Computed values

RaIrPtSe2O4 (C2, monoclinic)
functional: r²SCAN
theoretical density: 7.997 g cm⁻³
mean nearest-neighbour distance: 2.167 Å
lattice parameter a: 5.747 Å
unit-cell parameter b: 9.671 Å
c-axis lattice parameter: 6.326 Å
conventional unit cell angle β: 99.43 degrees

Al2BAs3 (I-4m2, tetragonal), neutral Al monovacancy (V_Al), 30-atom simulation cell
functional: r²SCAN
calculated largest energy gap near the Fermi level: 0.620 eV
calculated HOMO-LUMO gap: 0.000 eV

YPdAl5 (P4/mmm, tetragonal), Zn substituting for Pd (Zn_Pd), site fraction 1/4
functional: r²SCAN
average DOS within approximately ±0.4 eV of the Fermi level: 0.292 states/eV per atom

HfZrCl4Br4 (P2, monoclinic)
functional: rev-vdW-DF2
compression modulus: 13 GPa

CsAgBr2Cl (I4/mmm, tetragonal)
functional: LDA
calculated largest energy gap near the Fermi level: 1.898 eV
calculated HOMO-LUMO gap: 0.000 eV

Zr3GeO8 (I-42m, tetragonal), Ir substituting for Ge (Ir_Ge), site fraction 1/4
functional: MS0
remark: doubtful: it includes the strain energy of another functional's geometry
ΔE_sub: 5.9 eV

NiAgCu6 (Pm, monoclinic), neutral Cu monovacancy (V_Cu) (next to 4 Ag, 6 Cu and 2 Ni), 32 atoms per supercell, pure elements as reference
functional: HSE06
remark: doubtful: it includes the strain energy of another functional's geometry
defect formation energy: 0.7 eV

ThRh2B2C (I4/mmm, tetragonal)
functional: HSE06
average DOS within approximately ±0.4 eV of the Fermi level: 0.145 states/eV per atom

GaAl2N2As (P1, triclinic), neutral Al-on-As antisite defect (Al_As) (site 2 of 2), 24-atom simulation cell
functional: r²SCAN
mean outward relaxation of the nearest neighbours around the defect: -0.193 Å
largest displacement of a host atom: 0.778 Å

CuGaSnSe4 (I-4, tetragonal), neutral Cu-on-Ga antisite defect (Cu_Ga), 35 atoms per supercell, pure elements as reference
functional: vdW-DF3-opt1
remark: doubtful: it includes the strain energy of another functional's geometry
defect formation energy: 1.6 eV

MgSiO3 perovskite, Cu substituting for Mg (Cu_Mg), site fraction 1/8
functional: HISS
calculated HOMO-LUMO gap: 4.507 eV
M_tot per cell: 1 μB
maximum site-projected spin moment: 0.809 μB

Ge2STe (110) surface (P21/m, monoclinic), 9.9 Å slab
functional: PBEsol
ionization energy: 4.8 eV

Ni (Fm-3m)
functional: HSE06
average DOS within approximately ±0.4 eV of the Fermi level: 0.703 states/eV per atom
spin polarization near the Fermi level: -70.91 %
maximum site-projected spin moment: 0.968 μB
experiment: ordered moment = 0.6 μB (fcc, for Ni, 0 K, neutron diffraction)

IrGe4 (C2/c, monoclinic)
functional: r²SCAN
lattice parameter a: 5.675 Å
unit-cell parameter b: 10.64 Å
c-axis lattice parameter: 5.728 Å

MgCdI4 (R-3m), In substituting for Cd, 1 in 4
functional: rVV10
remark: doubtful: the moment doesn't fit the electron count, so bands are partly filled on this k-mesh
M_tot per cell: 0.555 μB
maximum site-projected spin moment: 0.171 μB

BaSrZnAl (R3m), (11-20) surface, 8.9 Å film
functional: HSE12
work function φ: 2.8 eV

Pd5AgSi (P4/mmm, tetragonal), Au substituting for Pd (Au_Pd) (12-fold site), site fraction 1/20
functional: PBEsol
ΔE_sub: -0.2 eV

HfZrTi2S4Se4 (C2/m)
functional: rVV10
compression modulus: 38 GPa

MgYAuAg (110) surface (F-43m, cubic), 4.9 Å slab
functional: PBEsol
work function φ: 3.4 eV

ZrV4W (F-43m, cubic), neutral Zr-on-W antisite defect (Zr_W), 24-atom simulation cell
functional: vdW-DF
average DOS within approximately ±0.4 eV of the Fermi level: 1.339 states/eV per atom

Ge2ZrF8 (C2/m, monoclinic), 2D form, 2 layers thick
functional: vdW-DF3-opt2
remark: doubtful
average electron effective mass: 3.45 m_0

Ge2N2O (Cmc21, orthorhombic), Pt substituting for Ge (Pt_Ge), site fraction 1/12
functional: PBEsol
remark: doubtful: it relaxed to a cell whose proportions differ from the given one's by over 8%
calculated largest energy gap near the Fermi level: 0.750 eV
calculated HOMO-LUMO gap: 0.612 eV

Al2AsSb (P3m1, trigonal), neutral As monovacancy (V_As) (site 1 of 2), 32-atom simulation cell
functional: rev-vdW-DF2
remark: doubtful: the moment doesn't fit the electron count, so bands are partly filled on this k-mesh
M_tot per cell: 0.752 μB
maximum site-projected spin moment: 0.037 μB

Mg2LaAg (F-43m, cubic), K substituting for La (K_La), site fraction 1/8
functional: PBEsol
ΔE_sub: 2.0 eV

Y2NiF8 (110) surface (C2/m, monoclinic), 16.5 Å slab
functional: HSE03
CBM depth below vacuum: 1.7 eV

Sc3SiSe2 (010) surface (C2/c, monoclinic), 11.4 Å slab
functional: r2SCAN+SOC
average DOS within approximately ±0.2 eV of the Fermi level: 0.540 states/eV per atom

Ba3Mg4La (P4/mmm, tetragonal), Ca substituting for La (Ca_La), site fraction 1/4
functional: r²SCAN
ΔE_sub: 0.1 eV

Sn4TeS7, 2D form
functional: HISS+SOC
remark: doubtful
CBM depth below vacuum: 5.3 eV

CdZn7S7Se (Pm)
functional: HSE06
lattice parameter a: 6.758 Å
unit-cell parameter b: 3.886 Å
c-axis lattice parameter: 12.79 Å

HfTiTaFe (Fmmm, orthorhombic)
functional: PBEsol
remark: doubtful: it relaxed to a cell whose proportions differ from the given one's by over 8%
magnetic moment: 0.1 μB per atom

CsAlSe2 (Ama2), (110) surface, 8.3 Å film
functional: N12-SX
CBM depth below vacuum: 2.1 eV

Ba2SrIn2As2P2 (Cm)
functional: MACE-MPA-0+D3(BJ) (machine-learned potential)
heat of formation: -0.8 eV/atom